First-principles data

Mo adatom on pseudomorphic 2 ML Ru/Cu(111); transition-state theory on RPBE (remark: not checked against measurements; the adatom is partly embedded, or the surface buckles under it; probably depends on the cell's size; the added element's arrangement is assumed; the prefactor is assumed, and may be tenfold off); rate per path of hopping in the easiest direction (25 °C): 2.7e-07 s⁻¹; rate per path of hopping in the easiest direction (100 °C): 0.0027 s⁻¹; rate per path of hopping in the easiest direction (250 °C): 100 s⁻¹; rate per path of hopping in the easiest direction (400 °C): 38000 s⁻¹
a single Cu adatom on Ru(0001) with Ga in a quarter of its top layer; transition-state theory on PBEsol (remark: not checked against measurements; the added element's arrangement is assumed); rate per path of hopping in the easiest direction (25 °C): 3.9e+06 s⁻¹; rate per path of hopping in the easiest direction (100 °C): 5.3e+07 s⁻¹; rate per path of hopping in the easiest direction (250 °C): 1e+09 s⁻¹; rate per path of hopping in the easiest direction (400 °C): 5.4e+09 s⁻¹